{"compound": "clean W(110)", "system": "reaction Hf(NMe2)4 → Hf(NMe2)3* + NMe2* (Hf(NMe2)4 = tetrakis(dimethylamido)hafnium) at a full inhibitor layer of isopropanol (bound by iPrOH → C3H7O* + ½ H2; 4.0 per nm²), less one molecule per cell,, 1.48 nm² cell, gas at 10 Pa", "method": "transition-state theory on r2SCAN+rVV10", "remark": "not checked against measurements; a product has no bond to the surface, and might desorb; includes a rearrangement of the surface; the inhibitors move aside, over an unknown barrier; with estimated vibrations", "log10 of the net rate per site in s⁻¹, ignoring competing reactions (150 °C)": -16.0, "log10 of the net rate per site in s⁻¹, ignoring competing reactions (250 °C)": -14.3, "log10 of the net rate per site in s⁻¹, ignoring competing reactions (350 °C)": -13.1}
{"compound": "wurtzite AlN with Gd on 8.33% of the cation sites", "system": "(0001) film at -3% biaxial strain, one quasi-random Al44Gd4N48 cell, uniform polarization reversal through the layered hexagonal structure", "method": "r2SCAN", "remark": "not checked against measurements", "switching barrier [meV per formula unit]": 631.4, "energy of the reversed state relative to the start, with the dopants left in place [meV per formula unit]": 0.8}